Calculated properties

Mn5Si3 in P63/mcm, #193, Cu at the Mn position (CuMn) (15-fold site), 1 in 20 by hybrid DFT (HSE06) => density of states within about 0.4 eV of the Fermi level 0.326 states/eV per atom, spin polarisation near the Fermi level -38.68 %, largest spin moment on one atom 3.796 μB
MgHgZn4Te6 in P3m1, #156, Au at the Mg position (AuMg), 1 in 4 by hybrid DFT (HSE06) => computed gap between filled and empty levels 0.000 eV
Pb2SnS2Te in P3m1, neutral S interstitial, 36-atom cell, from the pure elements by rMS-RPBEl (remark: doubtful: it includes the strain energy of another functional's geometry) => formation energy 1.03 eV
Zr2Ge in P4/nmm, #129, (001) face, 7.7 Å film by DFT (LDA) => density of states within about 0.2 eV of the Fermi level 1.411 states/eV per atom
Na5AuBr2Cl2 in C2/m, #12 by PET-MAD-S 1.6 (machine-learned potential) => volume 24.5 Å³/atom
Sc3SiS2 in Immm, neutral S interstitial, 30-atom cell by hybrid DFT (HSE06) => density of states within about 0.4 eV of the Fermi level 0.271 states/eV per atom
VMoN2 in P-6m2, #187 by DFT-PBEsol => volume 9.1 Å³/atom
α-tin in Fd-3m, #227, substitutional Fe (FeSn), 3.12% Fe by DFT (r2SCAN) => density of states within about 0.4 eV of the Fermi level 0.175 states/eV per atom, largest spin moment on one atom 3.438 μB
SrAs in P-6m2, (11-20) surface, 9.6 Å film by r2SCAN+SOC (remark: doubtful: the gap is so narrow that the bands may be crossed or inverted) => computed band gap 0.10 eV
InSb2S4F, Mg at the Sb position (MgSb) (5-fold site) in a sheet, 1 in 8 by DFT (LDA) (remark: doubtful) => net spin moment of the cell 0.266 μB, largest spin moment on one atom 0.035 μB
ordered Sn0.2Si0.8 in Imm2, #44, In at the Sn position (InSn), 1 in 10 by OFR2 (remark: doubtful: it includes the strain energy of another functional's geometry) => substitution energy 0.43 eV
SrYNi2Ge4 in C2, #5, La at the Sr position (LaSr), 1 in 4 by hybrid DFT (HSE06) => density of states within about 0.4 eV of the Fermi level 0.306 states/eV per atom
ScFeIrRh in F-43m, (110) surface, 8.7 Å film by DFT (r2SCAN) => work function 4.29 eV
Fr4TiSe4 in I-42m, #121, neutral Fr-site vacancy (VFr), 36-atom cell by DFT (r2SCAN) => net spin moment of the cell 0.982 μB, largest spin moment on one atom 0.119 μB
Ti2AlN in P63/mmc, #194, (10-10) face, 5.1 Å film by DFT (LDA) (remark: doubtful: it includes the strain energy of another functional's geometry) => surface energy 2.77 J/m2
Sc2InGaN4 in R3m, neutral Ga vacancy, 32-atom cell by hybrid DFT (HSE06) (remark: doubtful: the moment doesn't fit the electron count, so bands are partly filled on this k-mesh) => computed widest gap near the Fermi level 0.560 eV, computed gap between filled and empty levels 0.000 eV, net spin moment of the cell 2.25 μB, largest spin moment on one atom 0.450 μB
Ba3Sr3TiO8 in C2/m by DFT (r2SCAN) => volume 18.6 Å³/atom
CaAg2GaS4 in I-42m, #121, (100) face, 6.8 Å film by DFT-PBEsol => density of states within about 0.2 eV of the Fermi level 0.594 states/eV per atom
Sr3InAlSi2 in Imm2, #44, (010) face, 11.9 Å film by DFT (LDA) => density of states within about 0.2 eV of the Fermi level 0.423 states/eV per atom
Ba6PdAg5 in Cmmm, #65, (100) face, 8.4 Å film by DFT (r2SCAN) => work function 2.36 eV
magnesium metasilicate ilmenite, Cr at the Si position (CrSi), 1 in 8 by mBEEF => net spin moment of the cell 2.001 μB, largest spin moment on one atom 2.113 μB
Hf2ZnSi in P-1, #2, Pb at the Si position (PbSi), 1 in 8 by DFT-PBEsol => substitution energy 2.35 eV
FePd7 in Fm-3m, #225, neutral Pd-site vacancy (VPd) (next to 12 Pd), 32-atom cell by DFT-PBEsol => density of states within about 0.4 eV of the Fermi level 1.249 states/eV per atom, spin polarisation near the Fermi level -26.15 %, net spin moment of the cell 21.31 μB, largest spin moment on one atom 3.379 μB
Rb6TeSF2 in Fm-3m, #225 by DFT-PBEsol => bulk modulus 22 GPa
ScZrZn2 in P4/mmm, #123, (110) face, 9.2 Å film by HSEsol+SOC => computed band gap 0.00 eV
ordered TiPtGe0.5Si0.5 in R3m, #160 by HISS => computed widest gap near the Fermi level 1.825 eV, computed gap between filled and empty levels 1.825 eV, shear modulus (Hill average) 82.34 GPa, Young's modulus (Hill average) 215.8 GPa, elastic constant C11 315.0 GPa, elastic constant C12 136.2 GPa
Zr2Nb2C3 in R-3m, #166, neutral Nb-on-Zr antisite defect (NbZr), 28-atom cell by hybrid DFT (HSE06) => density of states within about 0.4 eV of the Fermi level 0.396 states/eV per atom
IrRhCoAl3 in P4mm, #99 by hybrid DFT (HSE06) => net magnetic moment 0.14 μB/atom
ordered Ga0.5Al0.5As0.125Sb0.875 in Cm, #8 by hybrid DFT (HSE06) => formation energy -0.29 eV/atom
Ti4C3O in Pm-3m, #221 by DFT (r2SCAN) => bulk modulus 262 GPa
TaIrCoAl in P4mm, #99, neutral Al-on-Ta antisite defect (AlTa), 32-atom cell by AM05 => density of states within about 0.4 eV of the Fermi level 0.641 states/eV per atom
HfTaN2 in P-3m1 by DFT (r2SCAN) => formation energy -1.22 eV/atom